r²SCAN predicts that erbium manganese germanide (ErMn6Ge6) in No. 191 has an Er 5d orbital occupancy per atom of 2.5, a barycentre of the filled part of the Er 5d band referenced to the Fermi energy of -3.20 eV, a Mn 3d orbital occupancy per atom of 5.9, a barycentre of the filled part of the Mn 3d band referenced to the Fermi energy of -2.08 eV, a Ge 4s orbital occupancy per atom of 1.4 and a barycentre of the filled part of the Ge 4s band referenced to the Fermi energy of -8.98 eV.
r²SCAN gives the Sc-Ni-In compound ScNiIn5 in No. 123 a Sc 3d orbital occupancy per atom of 2.0, a barycentre of the filled part of the Sc 3d band referenced to the Fermi energy of -1.98 eV, a Ni 3d orbital occupancy per atom of 8.9, a barycentre of the filled part of the Ni 3d band referenced to the Fermi energy of -2.14 eV, an In 5s orbital occupancy per atom of 1.1 and a barycentre of the filled part of the In 5s band referenced to the Fermi energy of -6.08 eV.
r²SCAN gives the Y-Rh-Cd compound Y10RhCd3 in No. 194 an Y 4d orbital occupancy per atom of 2.1, a barycentre of the filled part of the Y 4d band referenced to the Fermi energy of -1.20 eV, a Rh 4d orbital occupancy per atom of 8.4, a barycentre of the filled part of the Rh 4d band referenced to the Fermi energy of -2.92 eV, a Cd 4d orbital occupancy per atom of 9.9 and a barycentre of the filled part of the Cd 4d band referenced to the Fermi energy of -8.77 eV.
r²SCAN gives the Ba-Cu-Zn-Ga compound Ba2CuZn4Ga3 in No. 115 a Ba 5p orbital occupancy per atom of 6.0, a barycentre of the filled part of the Ba 5p band referenced to the Fermi energy of -13.37 eV, a Cu 3d orbital occupancy per atom of 9.8, a barycentre of the filled part of the Cu 3d band referenced to the Fermi energy of -2.84 eV, a Zn 3d orbital occupancy per atom of 10 and a barycentre of the filled part of the Zn 3d band referenced to the Fermi energy of -7.30 eV.
r²SCAN gives the Zr-Zn-Al compound Zr2ZnAl2 in No. 12 a Zr 4d orbital occupancy per atom of 3.2, a barycentre of the filled part of the Zr 4d band referenced to the Fermi energy of -1.54 eV, a Zn 3d orbital occupancy per atom of 9.9, a barycentre of the filled part of the Zn 3d band referenced to the Fermi energy of -7.54 eV, an Al 3p orbital occupancy per atom of 2.6 and a barycentre of the filled part of the Al 3p band referenced to the Fermi energy of -2.48 eV.
r²SCAN predicts that lanthanum manganese iron silicide (La2MnFeSi4) in No. 38 has a La 5d orbital occupancy per atom of 2.3, a barycentre of the filled part of the La 5d band referenced to the Fermi energy of -2.73 eV, a La 4f orbital occupancy per atom of 0.2, a barycentre of the filled part of the La 4f band referenced to the Fermi energy of -1.80 eV, a Mn 3d orbital occupancy per atom of 5.6 and a barycentre of the filled part of the Mn 3d band referenced to the Fermi energy of -3.01 eV.
r2SCAN+rVV10 predicts that K2PmErTe4 in P2/m has a K 3p orbital occupancy per atom of 6.0, a VBM-referenced center of mass of the occupied K 3p partial DOS of -13.78 eV, a Pm 5d orbital occupancy per atom of 1.9, an Er 5d orbital occupancy per atom of 1.8, a Te 5s orbital occupancy per atom of 1.7 and a VBM-referenced center of mass of the occupied Te 5s partial DOS of -10.12 eV.
r2SCAN+rVV10 predicts that NH4ZrF5·H2O in No. 14 has an O 2p orbital occupancy per atom of 5.0, a VBM-referenced center of mass of the occupied O 2p partial DOS of -2.46 eV, a F 2p orbital occupancy per atom of 5.6 and a VBM-referenced center of mass of the occupied F 2p partial DOS of -1.81 eV.
r2SCAN+rVV10 gives cesium holmium plutonium selenide (Cs2Ho2PuSe6) in No. 12 a Se 4p orbital occupancy per atom of 4.7 and a VBM-referenced center of mass of the occupied Se 4p partial DOS of -1.63 eV.
r²SCAN predicts that tantalum nickel germanide (Ta2Ni3Ge) in No. 194 has a Ta 5d orbital occupancy per atom of 4.1, a barycentre of the filled part of the Ta 5d band referenced to the Fermi energy of -2.56 eV, a Ni 3d orbital occupancy per atom of 8.8, a barycentre of the filled part of the Ni 3d band referenced to the Fermi energy of -2.51 eV, a Ge 4s orbital occupancy per atom of 1.3 and a barycentre of the filled part of the Ge 4s band referenced to the Fermi energy of -10.21 eV.
r²SCAN gives Ca2Ni3PtGe4 in P-4m2 a Ni 3d orbital occupancy per atom of 8.9, a barycentre of the filled part of the Ni 3d band referenced to the Fermi energy of -2.15 eV, a Pt 5d orbital occupancy per atom of 9.0, a barycentre of the filled part of the Pt 5d band referenced to the Fermi energy of -4.13 eV, a Ge 4s orbital occupancy per atom of 1.5 and a barycentre of the filled part of the Ge 4s band referenced to the Fermi energy of -9.06 eV.
r²SCAN predicts that Hf3Zr4TaN8 in R-3m has a N 2p orbital occupancy per atom of 4.1 and a barycentre of the filled part of the N 2p band referenced to the Fermi energy of -5.77 eV.
r2SCAN+rVV10 gives bismuth molybdenum sulfide (BiMoS) in No. 12 a Bi 6s orbital occupancy per atom of 1.8, a barycentre of the filled part of the Bi 6s band referenced to the Fermi energy of -11.03 eV, a Bi 6p orbital occupancy per atom of 3.1, a barycentre of the filled part of the Bi 6p band referenced to the Fermi energy of -2.78 eV, a Mo 4d orbital occupancy per atom of 5.3 and a barycentre of the filled part of the Mo 4d band referenced to the Fermi energy of -3.07 eV.
r²SCAN predicts that low-barium disilicate has a Ba 5p orbital occupancy per atom of 5.9, a VBM-referenced center of mass of the occupied Ba 5p partial DOS of -9.83 eV, a Si 3p orbital occupancy per atom of 0.9, a VBM-referenced center of mass of the occupied Si 3p partial DOS of -4.47 eV, an O 2p orbital occupancy per atom of 5.2 and a VBM-referenced center of mass of the occupied O 2p partial DOS of -2.46 eV.
r²SCAN predicts that NdCrOS2 in C2/m has a S 3p orbital occupancy per atom of 4.7 and a VBM-referenced center of mass of the occupied S 3p partial DOS of -3.10 eV.
r²SCAN predicts that La3Ni2Al3 in Cmcm has a La 5d orbital occupancy per atom of 2.3, a barycentre of the filled part of the La 5d band referenced to the Fermi energy of -1.85 eV, a La 4f orbital occupancy per atom of 0.2, a barycentre of the filled part of the La 4f band referenced to the Fermi energy of -1.25 eV, a Ni 3d orbital occupancy per atom of 8.9 and a barycentre of the filled part of the Ni 3d band referenced to the Fermi energy of -1.96 eV.